DFT results

amorphous InGaZnO4 (cooled at 3 K/ps), Zn atom (bonded to 4 O; 3.15 Å from the defect) at interstitial H (charge -1; as a hydroxyl; nearest metals Ga at 2.4 Å, Zn at 2.5 Å, Zn at 2.6 Å, In at 2.7 Å and In at 2.8 Å) by r²SCAN (remark: not checked against measurements; a learned potential made the glass; metals trap two of the electrons, and in HSE06 such forms are almost never as stable as charge +1; includes a lasting rearrangement of the glass; without the cell's charged background, about 0.2 eV higher per unit of positive charge; with the core hole its sign may differ) => initial-state Zn 1s binding-energy shift (relative to its element's mean in the defect-free film) 0.14 eV, initial-state Zn 1s binding-energy shift (relative to the same atom without the defect) 0.06 eV
m-HfO2, N at an interstitial site paired with Si on the Hf site, charge 0, spin 1/2, about C1 symmetry, nucleus: Hf with 6 O at 2.03 to 2.21 Å and 1 N at 2.32 Å, 2.32 Å from the atom with the most spin by r2SCAN on HSE06 geometries (remark: this charge is never the stable one; the isotropic part lacks core polarization) => isotropic ¹⁷⁷Hf hyperfine coupling a -14.3 MHz, axial ¹⁷⁷Hf hyperfine coupling b (A∥ = a + 2b) -1.05 MHz